Calculated properties

diffusion of the interstitial H along the Σ7 (321)[-111] symmetric tilt grain boundary in diamond-cubic Si, charge 0 / r2SCAN (remark: not checked against measurements) / segregation energy relative to the same defect in bulk Si (negative = favorable) -1.01 eV